Computed values

beta-TaON (P21/c), elements: electronegative / HSE / energy of the cheapest swap of the two most electronegative elements 0.76 eV